Sc5Fe2Ag in I4/mcm; r²SCAN; scandium 3d occupation number per atom 1.9; barycentre of the filled part of the Sc 3d band referenced to the Fermi energy -1.38 eV; iron 3d occupation number per atom 6.8; barycentre of the filled part of the Fe 3d band referenced to the Fermi energy -2.42 eV; silver 4d occupation number per atom 9.7; barycentre of the filled part of the Ag 4d band referenced to the Fermi energy -5.29 eV
Pd₈MgTe₂ in C2/m, No. 12; r²SCAN; bulk modulus B_0 108 GPa